Within r²SCAN, the O atom (of those within 4 Å) whose 1s level changes most at an O vacancy (charge 0) in amorphous Ga-Zn oxide (Ga:Zn = 5:1) (remark: such values missed their lab check; a learned potential made the glass; some sites include a lasting rearrangement of the glass) is found to have a ¹⁷O C_Q magnitude (mean of 32 sites) of 4.53 MHz, a min abs(C_Q) of ¹⁷O over 32 sites of 1.47 MHz, a largest absolute ¹⁷O NQCC (C_Q) of 32 oxygen sites of 6.00 MHz, a 1σ spread in the magnitude of C_Q(¹⁷O) across 32 sites of 1.31 MHz, a mean absolute value of C_Q(O-17) over the 3 sites bonded to 2 Ga of 5.20 MHz and a mean magnitude of the ¹⁷O quadrupolar coupling constant C_Q over the 14 sites coordinated by 2 Ga and 1 Zn of 4.99 MHz.